Computed values

- CrW5Pt2 (P-4m2): optB86b-vdW (remark: doubtful: it includes the strain energy of another functional's geometry) mixing enthalpy with respect to Pm-3n Cr3Pt and Pm-3n W3Pt 14.09 meV atom⁻¹
- Cr3W3Pt2 (#155): optB86b-vdW (remark: doubtful: it includes the strain energy of another functional's geometry) mixing enthalpy with respect to Pm-3n Cr3Pt and Pm-3n W3Pt -7.480 meV atom⁻¹